1. sapphire (alumina), Hᵢ defect, charge 0, spin 1/2, about S6 symmetry, nucleus: Al with 6 O at 1.85 to 1.97 Å, 3.66 Å from the atom with the most spin, mean of 6 alike: hybrid DFT (HSE06) (remark: this charge is never the stable one; the isotropic part lacks core polarization) principal ²⁷Al hyperfine coupling of smallest magnitude 4.06 MHz, intermediate-magnitude principal component of A(²⁷Al) 4.27 MHz, largest-magnitude principal component of A(²⁷Al) 6.16 MHz
2. 2H-aluminum nitride, N_Al defect, charge +3, spin 1/2, about Cs symmetry, nucleus: Al with 4 N at 1.86 to 1.89 Å, 1.88 Å from the atom with the most spin, mean of 2 alike: hybrid DFT (HSE06) (remark: the isotropic part lacks core polarization) principal ²⁷Al hyperfine coupling of smallest magnitude -27.1 MHz, intermediate-magnitude principal component of A(²⁷Al) -30.7 MHz, largest-magnitude principal component of A(²⁷Al) -31.5 MHz